| Crystal | Space group | Case | Method | Remark | Result |
|---|---|---|---|---|---|
| PtPd3S4 | #69 | - | DFT-PBEsol | - | G_VRH 23.18 GPa; VRH-averaged elastic modulus E 65.41 GPa; maximum zone-centre vibrational frequency of the computational cell 431.6 cm^-1; mixing energy relative to PtS and PdS in the P42/mmc structure -0.825 meV/atom; Poisson's ratio ν_H in the Hill approximation 0.411; longitudinal wave velocity of the polycrystalline aggregate 4.593 km/s |
| SiAl2 | #164 | (10-10) face, 22.2 Å thick film | LDA (VWN) | doubtful: it includes the strain energy of another functional's geometry | surface energy γ 1.0 J/m² |
| Zn2SeTe | R3m | Cl substituting for Se, 1 in 7 | DFT-PBEsol | - | substitutional energy 1.0 eV |
| Pd3Pt3GeSi2 | #157 | V_Si^{0}, 27-site supercell, all Δμ = 0 relative to the elemental phases | optB88-vdW | doubtful: it includes the strain energy of another functional's geometry | defect formation energy 2.6 eV |
| GaAl2As3 | P3m1 | under +1% of biaxial strain in the (0001) plane ({111} on the underlying cubic axes) | DFT-PBEsol | - | lattice parameter along the a axis 4.050 angstrom; lattice parameter c 9.766 angstrom |
| HfVO4 | Cmmm | (010) surface, 6.7 Å film | DFT-PBE | - | average nearest-neighbour interatomic distance 1.918 angstrom; film thickness t from the outermost nuclear positions 5.908 angstrom; shortest interatomic distance 1.822 angstrom |
| CdZnS2 | P63mc | (10-10) surface, 6.9 Å film | hybrid DFT (HSE06) | - | calculated energy band gap 2.5 eV |
| rutile IrO2 | - | (100) face, 9.0 Å thick film | vdW-DF-cx | doubtful: it includes the strain energy of another functional's geometry | surface energy γ 2.4 J/m² |
| NbZrHf2O8 | #21 | - | DFT (r2SCAN) | - | calculated energy band gap 0.0 eV |
| Bi2Cd2O4BrCl | #6 | - | PBE+D3 | - | mixing energy relative to CdBiO2Cl and CdBiO2Br in the P21/m structure 1.211 meV/atom |
| Nb3Ta | #225 | Zr_Ta, on 1 of 8 sublattice sites | PET-MAD-S 1.6 (machine-learned potential) | - | substitutional energy 0.2 eV |
| Ni2HfSi2 | #139 | - | WC | - | density of electronic states g(E) within roughly 0.2 eV on either side of the Fermi level 0.524 states/eV per atom |
| Al3Ni2Co | #123 | (110) face, 6.0 Å thick film | DFT (LDA) | - | density of electronic states g(E) within roughly 0.2 eV on either side of the Fermi level 0.623 states/eV per atom |
| SnSiGeO6 | #1 | H_i^{0}, 27-site supercell, all Δμ = 0 relative to the elemental phases | DFT (r2SCAN) | doubtful: it includes the strain energy of another functional's geometry | defect formation energy 1.0 eV |
| skutterudite CoP3 | - | Zn_Co, x_Zn = 25% | DFT-PBEsol | doubtful | density of electronic states g(E) within roughly 0.4 eV on either side of the Fermi level 0.249 states/eV per atom |
| TaGe2Sb | #160 | (11-20) face, 3.7 Å thick film | DFT-PBE | - | calculated energy band gap 0.5 eV |
| MoVS2Te2 | #187 | As_S, x_As = 25% | PBE+D3(BJ) | doubtful | density of electronic states g(E) within roughly 0.4 eV on either side of the Fermi level 0.606 states/eV per atom; spin polarization P close to the Fermi level -0.91 %; cell spin magnetic moment 0.570 Bohr magnetons |
| A15 Cr3Si | - | Cr_Si^{0}, supercell of 32 atoms | DFT-PBEsol | - | density of electronic states g(E) within roughly 0.4 eV on either side of the Fermi level 0.773 states/eV per atom |
| AlIn2As3 | #156 | V_As^{0} (next to 3 Al and 1 In), supercell of 24 atoms | hybrid DFT (HSE06) | doubtful | cell spin magnetic moment 0.500 Bohr magnetons; max. atomic spin moment m_s 0.032 Bohr magnetons |
| Ga4TeSe3 | P3m1 | S substituting for Se (site 2 of 3), 1 in 12 | PBE+D3(BJ) | - | lattice parameter along the a axis 3.842 angstrom; lattice parameter c 16.20 angstrom; average bond length at the dopant site (3 nearest neighbors) 2.397 angstrom; change in average atomic volume -0.706 % |
| PtSnS4 | #10 | As_S (next to 1 Pt and 2 Sn), -2.25% biaxial strain in the (001) plane ({10-10} of the parent hexagonal lattice), 6.25% As doping | PBE+D3(BJ) | - | lattice parameter along the a axis 5.182 angstrom; unit-cell parameter b 3.547 angstrom; lattice parameter c 6.365 angstrom; average bond length at the dopant site (3 nearest neighbors) 2.642 angstrom; change in average atomic volume 0.700 % |
| Al2GaScIn2N6 | #8 | - | LAK | - | hole conductivity effective mass (directional harmonic mean) 0.768 m0 |
| SiC | #51 | Al_Si (next to 4 C), on 1 of 16 sublattice sites | PET-OMat-S (machine-learned potential) | - | substitutional energy 0.0 eV |
| SnZrHf2O8 | #121 | - | DFT-PBEsol | - | ρ 8.671 g/cm3; average nearest-neighbour interatomic distance 2.033 angstrom; lattice parameter along the a axis 5.053 angstrom; lattice parameter c 10.42 angstrom; average distance d_avg from Zr to the 4 nearest atoms 2.145 angstrom; average distance d_avg from Sn to the 4 nearest atoms 1.987 angstrom |
| LaLiSb2 | #129 | (100) face, 6.5 Å thick film | DFT-PBEsol | - | average nearest-neighbour interatomic distance 2.884 angstrom; film thickness t from the outermost nuclear positions 4.512 angstrom; shortest interatomic distance 2.624 angstrom |
| CoTi | #221 | (110) face, 6.2 Å thick film | DFT-PBEsol | - | surface energy γ 2.0 J/m² |
| orthorhombic OsB2 | #59 | Fe_Os, on 1 of 8 sublattice sites | DFT-PBEsol | - | substitutional energy -0.3 eV |
| B1 HfN | - | (001) face, 6.8 Å thick film | SevenNet-l3i5 (machine-learned potential) | - | surface energy γ 1.4 J/m² |
| Pt3CuAl4 | R3 | Si substituting for Al (next to 1 Cu and 6 Pt), 1 in 16 | PET-MAD-S 1.6 (machine-learned potential) | - | substitutional energy 1.2 eV |
| Ga3InP3As | #38 | - | PET-MAD-S 1.6 (machine-learned potential) | - | mixing energy relative to In4P3As and Ga4P3As in the Amm2 structure 38.81 meV/atom |
| CsLi2AuS2 | C2/m | - | DFT (LDA) | - | hole conductivity effective mass (directional harmonic mean) 1.529 m0 |
| W2GeSi3 | #38 | (010) face, 4.6 Å thick film | DFT (r2SCAN) | - | density of electronic states g(E) within roughly 0.2 eV on either side of the Fermi level 0.626 states/eV per atom |